Simulation summary

- gaseous SiMe2(OSiMe3)2, name: octamethyltrisiloxane: r²SCAN-D4//ωB97X-D3(BJ) (remark: this method's mean absolute error is over its lab check's limit) vertical ionization potential 8.74 eV
- gaseous HCS, name: thioformyl radical: PBE0-D3(BJ)//ωB97X-D3(BJ) (remark: not checked against measurements) vertical ionization potential 8.64 eV, vertical EA 0.34 eV, electron affinity (adiabatic) 0.77 eV, vertical photodetachment energy of the anion 1.22 eV
- gaseous SnMeF2, name: difluoro(methyl)tin: PBE0-D3(BJ)//ωB97X-D3(BJ) (remark: not checked against measurements) vertical ionization potential 9.33 eV, adiabatic ionization energy 8.35 eV, vertical EA 2.24 eV, electron affinity (adiabatic) 2.75 eV, vertical photodetachment energy of the anion 3.05 eV
- gaseous Ge(SiMe3)Cl3, name: trichloro(trimethylsilyl)germane: B2GP-PLYP-D3(BJ)//ωB97X-D3(BJ) vertical ionization potential 9.86 eV
- gaseous TeO2(OH)2, name: dihydroxodioxotellurium: PBE0-D3(BJ)//ωB97X-D3(BJ) (remark: not checked against measurements) vertical ionization potential 11.45 eV, adiabatic ionization energy 10.84 eV, vertical EA 1.18 eV, electron affinity (adiabatic) 2.41 eV, vertical photodetachment energy of the anion 3.82 eV
- gaseous FeCl2, name: iron dichloride: B2GP-PLYP-D3(BJ)//ωB97X-D3(BJ) (remark: not checked against measurements) vertical ionization potential 10.43 eV, adiabatic ionization energy 10.28 eV
- gaseous AsCl2(NHMe), name: dichloro(methylamino)arsine: CCSD(T)//ωB97X-D3(BJ) (remark: not checked against measurements) vertical ionization potential 9.88 eV, electron affinity (adiabatic) 1.37 eV, vertical photodetachment energy of the anion 2.92 eV
- gaseous AsH2(OtBu), name: (tert-butoxy)arsine: CCSD(T)//ωB97X-D3(BJ) (remark: not checked against measurements) vertical ionization potential 9.83 eV
- gaseous Si(NHSiMe3), name: (trimethylsilylamido)silicon: PBE0-D3(BJ)//ωB97X-D3(BJ) (remark: not checked against measurements) vertical ionization potential 6.55 eV, adiabatic ionization energy 6.14 eV
- gaseous CF2Cl, name: chlorodifluoromethyl radical: r²SCAN-D4//ωB97X-D3(BJ) (remark: not checked against measurements) vertical ionization potential 10.01 eV, vertical EA 0.34 eV, vertical photodetachment energy of the anion 3.30 eV
- gaseous GeMe3(NEtMe), name: (ethylmethylamino)trimethylgermane: PBE0-D3(BJ)//ωB97X-D3(BJ) (remark: not checked against measurements) vertical ionization potential 7.46 eV, adiabatic ionization energy 6.96 eV
- gaseous TaOF3, name: trifluorooxotantalum: PBE0-D3(BJ)//ωB97X-D3(BJ) (remark: not checked against measurements) vertical ionization potential 12.60 eV, adiabatic ionization energy 11.72 eV, electron affinity (adiabatic) 0.92 eV, vertical photodetachment energy of the anion 2.34 eV